Calculated properties

Mn3SnC [Pm-3m], -1% biaxial strain in the (001) plane by DFT (PBE) → magnetization M 0.62 Bohr magnetons per atom; vs lab value: unstrained Mn3SnC (perovskite, Pm-3m): saturation moment per atom 0.42 μB (ferromagnetic, per Mn atom)
magnetite (iron(II,III) oxide), -0.8% biaxial strain in the (001) plane by DFT (PBE) → magnetization M 0.57 Bohr magnetons per atom; vs lab value: unstrained Fe3O4 (inverse spinel, Fd-3m): saturation moment per atom 0.57 μB
KGdCo2O6 [P4/mmm] by DFT (PBEsol) → magnetization M 1.11 Bohr magnetons per atom
VGe3 [Pm-3n], +1.5% uniaxial strain along [111], other dimensions held by DFT (PBE) → magnetization M 0.40 Bohr magnetons per atom
Mn3S2Se [I-4m2], spins alternating (100) planes by LAK → magnetization M 0.00 Bohr magnetons per atom
Fe4Ta2O9 [P-3c1], +1.5% biaxial strain in the (0001) plane by DFT (PBE) → magnetization M 1.07 Bohr magnetons per atom
Sc3FeBC3 [Cm] by DFT (PBE) → magnetization M 0.14 Bohr magnetons per atom
ordered Ta0.5Nb0.5Co2 [P-6m2], spins ferromagnetic by revPBE (remark: doubtful) → magnetization M 0.22 Bohr magnetons per atom
TiTaO4 [Cmmm] by r2SCAN meta-GGA → magnetization M 0.13 Bohr magnetons per atom
BaCoPtSn2 [P4/nmm] by DFT (PBE) → magnetization M 0.14 Bohr magnetons per atom
Pb2FeSnO6 [P4/mmm] by r2SCAN meta-GGA → magnetization M 0.40 Bohr magnetons per atom
CaF2-type chromium dioxide by WC → magnetization M 0.67 Bohr magnetons per atom; vs lab value: CrO2 (rutile, P42/mnm): saturation moment per atom 0.67 μB (0 K)